crystal & space group & system & functional & volume [Å³/atom] \\
\hline
Rh4NiCu & P3m1, no. 156 & - & DFT (PBEsol) & 12.9 \\
Cd2Hg4S3Se3 & P3m1, no. 156 & (0001) biaxial strain, ε = +1.2% & DFT (r2SCAN) & 28.0 \\